Simulation summary

At the r2SCAN+rVV10 level, Y in place of Hf at the 180° domain wall on (010) in polar orthorhombic (Pca21) HfO2 (with the tetragonal pattern reversed and the polar layers in register, which is locally Pbca, at -2% biaxial strain across the polar axis, charge -1, defect at (0, 0, 0) of the non-polar parent's cell, one defect per 52 Å² of wall) shows a shortest bond length of Y at its most favourable position at the domain wall of 2.14 Å, an Y Bader charge at the energetically favored wall site of 2.24 e, a shortest bond length of Y in the energetically favoured domain of 2.13 Å and a Bader charge of Y in its preferred domain of 2.24 e.